Simulation summary

According to DD-PBE0 on HSE06 geometries, technetium on the aluminum site in wurtzite aluminium nitride (P63mc, no. 186) (defect charge -1, electron spin 5/2, point symmetry close to C_3v) has a total spin population on the Al atoms of 0.33 electrons, a total spin population on the N atoms of 0.90 electrons and a total spin population on the Tc atoms of 3.77 electrons.
At the hybrid DFT (HSE06) level, a pair made of chlorine on the oxygen site and gallium on the aluminum site in corundum (aluminum(III) oxide) (spin-1/2 center with charge 0 and roughly C1 symmetry) (remark: this charge is never the stable one) shows a total spin population on the Al atoms of 0.03 electrons, a total spin population on the Cl atoms of 0.05 electrons, a total spin population on the Ga atoms of 0.45 electrons and a total spin population on the O atoms of 0.48 electrons.